formula  space group  case  theory  remark  result
Pt2CuZn  R-3m  (11-20) surface, 4.1 Å film  DFT (r2SCAN)  -  D(E) averaged from about 0.2 eV below to about 0.2 eV above E_F 0.877 states/eV per atom
cerium disilicide  I41/amd, #141  -  hybrid DFT (HSE06)  -  D(E) averaged from about 0.2 eV below to about 0.2 eV above E_F 0.914 states/eV per atom
Zr2CoGa  P21/m, #11  (010) facet, slab thickness = 5.6 Å  r²SCAN+rVV10  -  D(E) averaged from about 0.2 eV below to about 0.2 eV above E_F 0.966 states/eV per atom
NbMoS4  Pmmn, #59  sheet, 1-layer-thick film  r²SCAN+D3(BJ)  -  D(E) averaged from about 0.2 eV below to about 0.2 eV above E_F 0.430 states/eV per atom
Ta4Rh5In  P4/mmm, #123  (110) facet, slab thickness = 8.1 Å  TM  -  D(E) averaged from about 0.2 eV below to about 0.2 eV above E_F 0.848 states/eV per atom
Pd3AuZn4  P4/mmm, #123  (110) facet, slab thickness = 4.1 Å  hybrid DFT (HSE06)  doubtful  D(E) averaged from about 0.2 eV below to about 0.2 eV above E_F 0.245 states/eV per atom
Hf2RhZn  -  (110) film, thickness ~9 Å, Cu replacing the outermost Rh atoms  optB88-vdW  -  D(E) averaged from about 0.2 eV below to about 0.2 eV above E_F 1.049 states/eV per atom
MnFe2Pt  I4/mmm, #139  (100) facet, slab thickness = 7.2 Å  DFT (PBEsol)  not the ground state  D(E) averaged from about 0.2 eV below to about 0.2 eV above E_F 1.188 states/eV per atom; DOS spin polarization near E_F -19.48 %; largest local magnetic moment (spin contribution) 3.888 μB
Sc4Ir3  R-3m, #166  (0001) facet, slab thickness = 14.6 Å  r²SCAN+SOC  -  D(E) averaged from about 0.2 eV below to about 0.2 eV above E_F 0.562 states/eV per atom
hexagonal rhodium monoboride  -  (10-10) facet, slab thickness = 5.8 Å  DFT-LDA  -  D(E) averaged from about 0.2 eV below to about 0.2 eV above E_F 0.236 states/eV per atom
Sc4RhInGa2  R-3m, #166  (10-10) facet, slab thickness = 6.8 Å  DFT (r2SCAN)  -  D(E) averaged from about 0.2 eV below to about 0.2 eV above E_F 0.659 states/eV per atom
cobalt  P6/mmm, #191  (0001) facet, slab thickness = 8.0 Å  HISS  doubtful: the cells may be in different spin or electronic states, so their differences needn't come from the stated change  D(E) averaged from about 0.2 eV below to about 0.2 eV above E_F 0.162 states/eV per atom; DOS spin polarization near E_F 6.55 %; largest local magnetic moment (spin contribution) 2.178 μB
Ba2SnBi2  Immm, #71  -  r²SCAN+SOC  -  D(E) averaged from about 0.2 eV below to about 0.2 eV above E_F 0.503 states/eV per atom
Ir2CoAl  -  (11-20) film, thickness ≈ 8 Å  hybrid DFT (HSE06)  -  D(E) averaged from about 0.2 eV below to about 0.2 eV above E_F 0.381 states/eV per atom; DOS spin polarization near E_F 30.82 %; largest local magnetic moment (spin contribution) 2.182 μB
Sc2As  P4/nmm  (101) surface, 13.9 Å film  HISS+SOC  -  D(E) averaged from about 0.2 eV below to about 0.2 eV above E_F 0.579 states/eV per atom
Ti2WCu4Al  P21/m, #11  (100) facet, slab thickness = 11.6 Å  DFT (r2SCAN)  -  D(E) averaged from about 0.2 eV below to about 0.2 eV above E_F 0.823 states/eV per atom
ZrTi2Ni9  R-3m, #166  (0001) facet, slab thickness = 18.7 Å  r²SCAN+SOC  -  D(E) averaged from about 0.2 eV below to about 0.2 eV above E_F 0.361 states/eV per atom
MgHfZrAg  P4mm, #99  (110) facet, slab thickness = 6.7 Å  hybrid DFT (HSE06)  -  D(E) averaged from about 0.2 eV below to about 0.2 eV above E_F 0.675 states/eV per atom
TaNbSn  I4mm  (100) surface, 12.3 Å film  DFT (PBEsol)  -  D(E) averaged from about 0.2 eV below to about 0.2 eV above E_F 0.681 states/eV per atom
Hf3RuZn2  -  (110) film, thickness ≈ 9 Å  hybrid DFT (HSE06)  -  D(E) averaged from about 0.2 eV below to about 0.2 eV above E_F 0.590 states/eV per atom
Ta2WMoP4  P-6m2  (11-20) surface, 4.9 Å film  DFT (PBEsol)  -  D(E) averaged from about 0.2 eV below to about 0.2 eV above E_F 0.625 states/eV per atom
Ca3Pd4Sn2  C2/m, #12  -  r²SCAN+SOC  doubtful  D(E) averaged from about 0.2 eV below to about 0.2 eV above E_F 0.409 states/eV per atom
Sr3Ga4  Immm, #71  (010) facet, slab thickness = 4.7 Å  DFT (PBEsol)  doubtful: the average over energy may be far from the value at the Fermi level itself, and can even change the other way  D(E) averaged from about 0.2 eV below to about 0.2 eV above E_F 0.459 states/eV per atom
Ca2LaAg2Ge2  -  (11-20) film, ca. 11 Å thick, in the ordered crystal's own setting, outermost Ag sites occupied by Cu  DFT (PBEsol)  -  D(E) averaged from about 0.2 eV below to about 0.2 eV above E_F 0.484 states/eV per atom